Computed values

Compound, Case, Functional, Remark, Result
polar orthorhombic Pca2₁ HfO2 with an O vacancy at the 180° domain wall on (010), "3-coordinate O site, defect at (0.25, 0.75, 0.25) of the nonpolar prototype cell, charge state +1, one per 53 Å² of a wall that preserves the tetragonal pattern and polar-layer registry", LDA on r2SCAN+rVV10 geometries, "not checked against measurements; a lower form on the path isn't counted; uncorrected for its images' field, which can attract the wall", defect–domain-wall binding energy (positive = attractive) 0.067 eV
La substituting for Hf at the 180° domain wall on (010) in ferroelectric orthorhombic (Pca2_1) Hf0.5Zr0.5O2, "tetragonal pattern preserved, polar layers aligned, layered cation ordering alternating along c, charge state -1, defect at (0, 0, 0) in the nonpolar parent cell, one defect per 53 Å² of wall area", LDA on r2SCAN+rVV10 geometries, "not checked against measurements; the wall slides freely from some places; uncorrected for its images' field, which can attract the wall", defect–domain-wall binding energy (positive = attractive) 0.256 eV
La in place of Hf at the 180° domain wall on (010) in polar orthorhombic (Pca21) HfO2, "with the tetragonal pattern kept and the polar layers in register, charge -1, defect at (0, 0, 0) of the non-polar parent's cell, one defect per 53 Å² of wall", r2SCAN+rVV10, "not checked against measurements; uncorrected for its images' field, which can attract the wall", "defect–domain-wall binding energy (positive = attractive) 0.273 eV; defect energy offset between the two domains, magnitude 0.000 eV"
a vacancy of N at the 180° domain wall on (21-30) in wurtzite AlN, "an IDB* with a kink every 2½ cells, whose step moves those kinks, at -2% biaxial strain across the polar axis, charge +1, one defect per 81 Å² of wall", PBEsol on r2SCAN+rVV10 geometries, "not checked against measurements; uncorrected for its images' field, which can attract the wall", "defect–domain-wall binding energy (positive = attractive) 0.253 eV; defect energy offset between the two domains, magnitude 0.000 eV"
Sc_Al substitutional defect at the 180° DW on (21-30) in wz-AlN, "IDB*-type boundary kinked every 2½ cells, advancing by displacement of its kinks, defect in the 0 charge state, 123 Å² of wall per defect", r2SCAN+rVV10, not checked against measurements, "defect–domain-wall binding energy (positive = attractive) 0.080 eV; defect energy offset between the two domains, magnitude 0.000 eV"
proton bound to O at the head-to-tail 90° domain wall on (101) in tetragonal PbTiO3, "q = +1, defect site (0.5, 0, 0.5) in the nonpolar parent cell, 89 Å² of wall per defect", LDA on r2SCAN+rVV10 geometries, "not checked against measurements; the periodic cell distorts the wall's potential step; uncorrected for its images' field, which can attract the wall", "defect–domain-wall binding energy (positive = attractive) 0.134 eV; defect energy offset between the two domains, magnitude 0.000 eV"
polar orthorhombic Pca2₁ Hf0.5Zr0.5O2 with an O vacancy at the 180° domain wall on (100), "with the tetragonal pattern reversed and the polar layers in register, cations ordered in planes that alternate along c, charge +2, defect at (0.25, 0.25, 0.25) of the non-polar parent's cell, 4-fold O site, one defect per 51 Å² of wall", r2SCAN on r2SCAN+rVV10 geometries, "not checked against measurements; the wall slides freely from some places; uncorrected for its images' field, which can attract the wall", defect–domain-wall binding energy (positive = attractive) 0.363 eV
O in place of N at the 180° domain wall on (10-10) in wurtzite AlN, "the zigzag inversion boundary IDB*, at +4% biaxial strain across the polar axis, charge +1, one defect per 94 Å² of wall", PBEsol on r2SCAN+rVV10 geometries, "not checked against measurements; uncorrected for its images' field, which can attract the wall", "defect–domain-wall binding energy (positive = attractive) 0.094 eV; defect energy offset between the two domains, magnitude 0.001 eV"
yttrium substituted for hafnium at the head-to-tail 90° domain wall on the (011) plane of HfO2 (space group Pca2_1), "b–c exchange twin via (a,c,b), q = -1, defect at x = 0.5, y = 0.5, z = 0 in the non-polar parent cell, areal defect density on the wall 1/(74 Å²)", r2SCAN on r2SCAN+rVV10 geometries, "not checked against measurements; the periodic cell distorts the wall's potential step; the wall slides freely from some places; uncorrected for its images' field, which can attract the wall", defect–domain-wall binding energy (positive = attractive) 0.097 eV